DFT results

[DFT-LDA] bilayer of BiTeI (Te-Bi-I from the bottom) in AbC AcB stacking, sites lettered from the bottom, anions in capitals (remark: not checked against measurements): vertical distance between the nearest atomic planes of adjacent layers = 3.053 Å, change in electrostatic potential from the bottom vacuum to the top vacuum = -624.7 mV, interlayer shear mode of rigid layers = 12.5 cm-1, interlayer breathing frequency ωLB in the rigid-layer model = 24.5 cm-1
[optB86b-vdW] bilayer CdBr2 (antiparallel, AbC AcB stacking), sites lettered from the bottom, anions in capitals (remark: not checked against measurements; sensitive to the choice of valence shells): vertical distance between the nearest atomic planes of adjacent layers = 3.155 Å
[rev-vdW-DF2] a parallel bilayer of CdI2-type ZnCl2 on GaS in AbbA BcA stacking, sites lettered from the bottom, anions in capitals, strained to a common lattice (remark: not checked against measurements): vertical distance between the nearest atomic planes of adjacent layers = 3.128 Å, change in electrostatic potential from the bottom vacuum to the top vacuum = 71.4 mV, interlayer shear mode of rigid layers = 16.1 cm-1, interlayer breathing frequency ωLB in the rigid-layer model = 33.3 cm-1
[rev-vdW-DF2] a bilayer of GaSe-type GaInS2 (S-Ga-In-S from the bottom) on GaSe-type GaInS2 (S-In-Ga-S from the bottom) in AbbA BccB stacking, sites lettered from the bottom, anions in capitals (remark: not checked against measurements): vertical distance between the nearest atomic planes of adjacent layers = 3.051 Å, change in electrostatic potential from the bottom vacuum to the top vacuum = -6.5 mV, interlayer shear mode of rigid layers = 16.1 cm-1, interlayer breathing frequency ωLB in the rigid-layer model = 28.0 cm-1, electrostatic potential offset Δφ of the upper layer relative to the lower (averaged over atomic positions) = -6.5 mV